DFT results

At the optB88-vdW level, triclinic Al4 In1 N10 Sc4 Y1 (space group No. 2) (remark: doubtful: it includes the strain energy of another functional's geometry) shows a ΔH_mix relative to YSc₂Al₂N₅ (C2/m) and InSc₂Al₂N₅ (C2/m) of -2.939 meV/atom.